Tl₄WO₅ in I4 by MGGAC => conduction-band effective mass 0.34 m_0
half-Heusler ErNiSb in F-43m by PET-OMat-S (machine-learned potential) => formation energy from the elements -0.9 eV/atom
Zn₂SSe in Cm, -1% uniaxial strain along [100] by HSE06@PBE => calculated minimum direct band gap 2.737 eV
Cr₃Fe in Pm-3n by HSE06 (remark: doubtful) => bulk modulus B0 296 GPa
W₅MoN₆ in P3m1 by HSE06 => volume per atom 12 Å³ per atom
HfTiLiCuSn₄ in Pmm2 by GGA-PBEsol => reflectance R at λ = 589 nm 54.57 %, refractive index at 589 nm 3.554, k at 589 nm 3.249, refractive index at 193 nm 0.889, k at 193 nm 2.545
Co₃Ni₃Ru₂ in Pmmm by HSE06 => calculated E_gap 0.0 eV
LuScTa₂O₈ in P2 by MACE-MPA-0 (machine-learned potential) => volume per atom 12 Å³ per atom
YbPtAs in P-62m, at 6 GPa by HSE06 (remark: 4f levels left out) => calculated E_gap 0.0 eV
ZrPt2S6 in C2/m by PET-OMAD-S+D3(BJ) (machine-learned potential) (remark: doubtful: it relaxed to a cell whose proportions differ from the given one's by over 8%; without LO-TO splitting) => maximum zone-center phonon frequency (no LO-TO splitting) 350 cm⁻¹
HfZr₄C₄P in I4/mmm by MACE-MPA-0 (machine-learned potential) => formation energy from the elements -0.9 eV/atom
AgGaO2 in Pna21, +1% biaxial strain in the (100) plane by rSCAN => conduction-band effective mass 0.22 m_0
V₂AlC in R-3m by PET-OMat-S (machine-learned potential) => volume per atom 12 Å³ per atom
GeSi₅ in P2/c by WC (remark: doubtful: it includes the strain energy of another functional's geometry) => formation energy from the elements 0.0 eV/atom
La₃In₂Ga in P-3m1, -0.8% biaxial strain in the (11-20) plane by MACE-MPA-0 (machine-learned potential) => volume per atom 29 Å³ per atom
Y₅ScIr₃Pd₃ in Imm2 by r²SCAN => average DOS within approximately ±0.4 eV of the Fermi level 0.471 states/eV per atom